First-principles data

the gas-phase dissociative ionization e⁻ + nacnac → CH3NC(CH3)CHCCH3 + NMe⁺ (rearranged) + 2 e⁻, parent molecule: the neutral radical of the N,N'-dimethyl-2,4-pentanediiminato ligand / ωB97M-V//ωB97X-D3(BJ) (remark: not checked against measurements) / thermochemical threshold at 0 K 11.71 eV